We ran r2SCAN meta-GGA on the 121Sb nuclear gamma resonance (NGR) spectrum of half-Heusler MnNiSb and found that its Sb isomer shift δ (vs. InSb) is 1.97 mm/s and its quadrupolar coupling constant at the Sb nucleus is 0.00 mm/s.
When Ge3Y2 (space group Immm) is calculated with r2SCAN meta-GGA, the stiffness matrix element C11 is 133 GPa, the stiffness matrix element C12 is 48.9 GPa, the stiffness matrix element C13 is 54.5 GPa, the stiffness matrix element C22 is 123 GPa, the stiffness matrix element C23 is 40.7 GPa and the stiffness matrix element C33 is 185 GPa.
We ran r2SCAN meta-GGA on BiGdLi4O6 (space group C2) and found that its gadolinium 5d occupation number per atom is 1.2, its centroid of the occupied Gd 5d PDOS (E_VBM = 0) is -2.36 eV, its gadolinium 4f occupation number per atom is 7.1, its centroid of the occupied Gd 4f PDOS (E_VBM = 0) is -1.86 eV, its bismuth 6s occupation number per atom is 1.0 and its centroid of the occupied Bi 6s PDOS (E_VBM = 0) is -8.32 eV.
When NiIrO4 (space group P2/c) is calculated with r2SCAN+U, the mean Bader charge on nickel atoms is 1.44 e, the mean Bader charge on iridium atoms is 2.23 e and the mean Bader charge on oxygen atoms is -0.92 e.
We ran r2SCAN meta-GGA on Ga3PdRu2Sc3 (space group P-62m) and found that its L* is 76, its a* value is -1, its b* (CIELAB color) is -2 and its CIELAB chroma C* is 2.
We ran r2SCAN with spin–orbit coupling on C6H14Cl3N2NaO8 (space group P-1) and found that its SOC-induced valence-band spin splitting is 0.00 meV, its VB spin-splitting coefficient α is 0.00 eV Å, its CB spin splitting is 0.00 meV and its spin-splitting coefficient αCB is 0.00 eV Å.
When AlAu5Bi (space group P4/mmm) is calculated with r2SCAN meta-GGA, the bismuth 6p occupation number per atom is 3.3 and the occupied Bi 6p band center relative to the Fermi level is -3.26 eV.
We ran r2SCAN meta-GGA on Pd8AuP2 (space group C2/m) and found that its mean Bader charge on palladium atoms is 0.00 e, its mean Bader charge on gold atoms is -0.25 e and its mean Bader charge on phosphorus atoms is 0.13 e.